DFT results

clean m-HfO$_{2}$($\bar{1}$11), surface Hf atom (bonded to 7 O, and to O of the adsorbate; 1.5 Å below the adsorbate-free surface's top heavy atom) beside reacted H2O2 (split into HO2 (on Hf) and H (on O)), surface coverage 0.76 nm⁻² by PBEsol ΔSCF on r²SCAN+rVV10 geometries (remark: its lab check passed, but had no case like this; other products may be lower; less sure for a transition metal in a compound) → Hf 4f7/2 chemical shift referenced to the substrate's own Hf 4f7/2 line 0.15 eV